DFT results

At the r2SCAN level, rhombohedral Ta2Cr3Fe (R-3m) shows a magnetic moment per atom of 0.56 μ_B/atom.

At the r2SCAN+rVV10 level, a 2D slab of monoclinic CrGaSe3 (P2_1/m) (1 layer) shows a magnetic moment per atom of 0.60 μ_B/atom.